DFT results

1. YIn₃N₄ [#8]: r²SCAN B_0 131 GPa
2. CaAgSb [Pnma]: r²SCAN B_0 56 GPa